Relaxed structures from a DFT study of the recoil ejection of Br from the surface of a rearranged form of bare monoclinic HfO2(001), then modified (O replaced by 2 Br: 0.9 per nm²)

They can include metastable forms, forms that only their symmetry keeps from distorting, and reference structures, such as a clean host or a free molecule. Many lattices were held, and may come from another functional. Learned potentials proposed many of the starting structures, and made any amorphous part.

A slab (2 Br, 32 Hf and 63 O atoms), relaxed in r2SCAN with the first 24 atoms held:
97
Lattice="10.179 0 0 0 10.3684 0 0 0 25" pbc="T T F"
O 4.043 3.686 2
O 9.132 3.686 2
O 4.043 8.87 2
O 9.132 8.87 2
O 1.29 1.035 2.263
O 6.38 1.035 2.263
O 1.29 6.219 2.263
O 6.38 6.219 2.263
Hf 2.806 4.949 2.895
Hf 7.896 4.949 2.895
Hf 2.806 10.133 2.895
Hf 7.896 10.133 2.895
Hf 0.106 2.399 3.099
Hf 5.196 2.399 3.099
Hf 0.106 7.583 3.099
Hf 5.196 7.583 3.099
O 1.55 3.67 3.667
O 6.64 3.67 3.667
O 1.55 8.854 3.667
O 6.64 8.854 3.667
O 3.633 1.3 3.998
O 8.723 1.3 3.998
O 3.633 6.484 3.998
O 8.723 6.484 3.998
O 3.915 3.975 4.6
O 9.013 3.978 4.556
O 3.916 9.165 4.591
O 8.999 9.156 4.594
O 0.862 1.608 4.975
O 5.954 1.603 4.979
O 0.867 6.791 4.993
O 5.955 6.785 5
Hf 7.566 2.802 5.438
Hf 2.465 2.801 5.464
Hf 2.464 7.996 5.458
Hf 7.542 8.008 5.476
Hf 9.841 0.235 5.807
Hf 4.733 0.252 5.811
Hf 4.747 5.415 5.832
Hf 9.832 5.413 5.805
O 6.301 4.14 6.309
O 1.241 4.183 6.28
O 1.228 9.35 6.286
O 6.299 9.368 6.298
O 3.172 1.277 6.679
O 8.285 1.294 6.682
O 3.188 6.492 6.725
O 8.264 6.479 6.736
O 8.702 3.838 7.076
O 3.607 3.851 7.211
O 3.562 9.01 7.187
O 8.631 9.001 7.195
O 0.492 1.012 7.605
O 5.568 1.061 7.65
O 0.415 6.155 7.669
O 5.529 6.183 7.677
Hf 2.046 4.949 8.091
Hf 7.178 4.934 8.062
Hf 2.047 10.144 8.069
Hf 7.134 10.141 8.083
Hf 9.488 2.45 8.41
Hf 4.464 2.485 8.514
Hf 4.277 7.544 8.472
Hf 9.355 7.51 8.507
O 0.947 3.537 8.935
O 0.694 8.849 8.914
O 5.776 8.873 8.952
O 5.987 3.676 9.052
O 2.924 1.312 9.288
O 8.014 1.268 9.274
O 2.717 6.468 9.34
O 7.749 6.424 9.39
O 8.467 3.88 9.637
O 3.068 9.13 9.848
O 8.152 9.095 9.839
O 3.223 3.955 9.925
O 0.23 1.53 10.236
O 10.126 6.754 10.321
O 5.289 1.654 10.361
O 5.076 6.751 10.385
Hf 1.887 2.528 10.683
Hf 7.067 2.661 10.745
Hf 1.412 8.046 10.761
Hf 6.562 8.066 10.805
Hf 4.096 0.182 10.943
Hf 9.165 0.157 10.92
Hf 8.574 5.513 11.131
Hf 3.64 5.64 11.125
O 0.363 9.368 11.722
O 5.468 9.386 11.737
O 2.774 1.249 11.887
O 7.957 1.29 11.894
O 7.28 4.23 11.855
O 2.531 6.951 11.963
O 7.73 7.044 11.986
Br 0.556 4.212 12.361
Br 4.279 4.128 13.055
